DFT results

formula & space group & theory & ρ [g/cm^3] & energy above the lowest-energy combination of other phases [meV/atom] & cohesive energy [eV atom⁻¹] & DOS at the Fermi level [per eV per atom] \\
\hline
Zr₃Ru₃SiAs₂ & P6̄2m, No. 189 & DFT (r2SCAN) & 8.61 & -56 & 6.18 & 0.57 \\